intermetallic RhCoNi$_{2}$Ag$_{2}$ in No. 8
functional: hybrid DFT (HSE06)
computed band gap: 0.00 eV